[HSE06] zinc-blende Si0.5Ge0.5 (space group F-43m), vacancy-F pair (Vac_Ge–F_i), an ordered alloy, charge -2, spin 1/2, about Cs symmetry, nucleus: Ge with 4 Si at 2.40 to 2.43 Å, 4.13 Å from the atom with the most spin, mean of 2 alike (remark: rough, as it's sensitive to the k-mesh; the isotropic part lacks core polarization): isotropic ⁷³Ge hyperfine constant = -10.8 MHz, uniaxial part (A∥ − A_iso)/2 of the Ge-73 hyperfine tensor = -1.51 MHz
[r²SCAN on HSE06 geometries] Ge-I, native Ge interstitial, at the measured lattice, charge +1, spin 1/2, about Cs symmetry, nucleus: Ge with 4 Ge at 2.41 to 2.44 Å, 7.33 Å from the atom with the most spin (remark: this charge is never the stable one; the isotropic part lacks core polarization): isotropic ⁷³Ge hyperfine constant = -10.0 MHz, uniaxial part (A∥ − A_iso)/2 of the Ge-73 hyperfine tensor = -1.59 MHz